Formula & System & Theory & Remark & Reaction energy with the products still adsorbed, referenced to the separated reactants [eV] \\
\hline
Cu(111) (clean surface) & reaction Ru(tmm)(CO)3 → Ru(tmm)(CO)2* + CO* (Ru(tmm)(CO)3 = tricarbonyl(trimethylenemethane)ruthenium) at a full inhibitor layer of 2,2,6,6-tetramethyl-3,5-heptanedione (enol) (bound by Hthd → C11H19O2* + ½ H2; 1.3 per nm²), cell footprint 1.48 nm² & r2SCAN+rVV10 & not checked against measurements; the inhibitors move aside, over an unknown barrier & -0.84 \\